Computed values

[optB88-vdW//rev-vdW-DF2] NH3* + F* → NH2* + HF* step on C54-structured TiSi2(131) with Si/Ti termination, Miller indices referred to axes a < b < c (remark: the same calculation in rev-vdW-DF2 missed its lab check): barrier height from the separately adsorbed reactants = 1.90 eV
[optB88-vdW//rev-vdW-DF2] the reaction Ir(CH2CHCH2)2* + O* → Ir(CH2CHCH2)* + CH2CH(CH2)O* on Ir(111) (remark: the same calculation in rev-vdW-DF2 missed its lab check; the saddle is only one stage's, and another may be higher; a lower path, on which other bonds change too, may exist; the barrier may be far too high, as the path may not begin at the reactant's lowest pose; DFT didn't follow the whole path): barrier height from the separately adsorbed reactants = 1.69 eV
[optB88-vdW//rev-vdW-DF2] reaction Rh(EtCp)* + O* → Rh(cyclo[C(CHCH3)CHCHCHCH])* + OH* on Rh(100) (remark: the same calculation in rev-vdW-DF2 missed its lab check; the barrier may be too low, as DFT didn't follow the whole path): barrier height from the separately adsorbed reactants = 0.95 eV
[optB88-vdW//rev-vdW-DF2] elementary step WF6* + Al* → WF5* + AlF* on W(110) (remark: the same calculation in rev-vdW-DF2 missed its lab check; an adsorbed state has a lower form, perhaps behind a barrier; the saddle is only one stage's, and another may be higher; DFT didn't follow the whole path): barrier height from the separately adsorbed reactants = 0.24 eV
[r2SCAN+rVV10//rev-vdW-DF2] the reaction Al(CH3)2Cl2* + Cu* → Al(CH3)Cl2* + Cu(CH3)* on Al/Cu-terminated η2-CuAl(001) (axes b < c < a) (remark: the same calculation in rev-vdW-DF2 missed its lab check; the saddle is only one stage's, and another may be higher; DFT didn't follow the whole path): barrier height from the separately adsorbed reactants = 0.52 eV
[rev-vdW-DF2] reaction Al(C2H5)3Cl* + ZrCpCl2* → Zr(C2H5)CpCl2* + Al(C2H5)2Cl* on Al-terminated D023-ZrAl3(110) (remark: this method missed its lab check; further bonds break past the saddle): barrier height from the separately adsorbed reactants = 1.32 eV
[RPBE//rev-vdW-DF2] reaction WCl6* + H* → WCl5* + HCl* on Si-terminated tetragonal WSi2(112) precovered with 7.2 H per nm², lateral cell area: 1.24 nm² (remark: the layer rearranges into a higher form than its reference, and a lower one may exist; a ligand has nearly left the adsorbed molecule): barrier height from the separately adsorbed reactants = 1.91 eV